First-principles data

We ran rSCAN on Al2Ga2InSb5 in Imm2, No. 44 and found that its theoretical smallest direct gap is 0.790 eV.
When Pb2Ag2Ba in I4/mmm, No. 139 is calculated with r2SCAN-L, the volume is 29.6 Å³ per atom.